DFT results

With LDA, we obtain for CuPtBa2 (space group P2_1/m, no. 11) an electronic density of states near the Fermi level (within about 0.2 eV) of 0.623 states/eV per atom and a total-energy difference E − E_R3m of 5.41 meV/atom. With PET-OMAD-S (machine-learned potential), we obtain for Hg2CdMgTe4 (space group Pmm2, no. 25) a frequency of the lowest Γ-point optical mode (negative values denote imaginary frequencies) of 13.29 1/cm.